Calculations on Ba3InBi3 (space group Cmce) with r2SCAN+rVV10 yield a c-axis hole mass m<sub>h</sub>,c of 0.21 m₀, a hole mass along the b-axis of 0.69 m₀ and a hole mass along the a-axis of 0.98 m₀.

Calculations on Li2Ba3NpO6 (space group C2/m) with r2SCAN yield a magnitude of the Np spin magnetic moment with spin-orbit coupling of 1.73 μ_B.

Calculations on PtVHf<sub>2</sub> (space group P4/mmm) with r2SCAN yield a density of states at the Fermi level with spin-orbit coupling of 0.68 per eV per atom and a cohesive energy E<sub>c</sub> including the spin-orbit interaction of 6.06 eV atom⁻¹.

Calculations on AgGaO<sub>5</sub>Se (space group C2/c) with r2SCAN yield a hole mass along the b-axis of 2.3 m₀, a hole mass 9° off the c-axis of 4.8 m₀ and an effective mass of holes at 9° to the bc-plane normal of 6.3 m₀.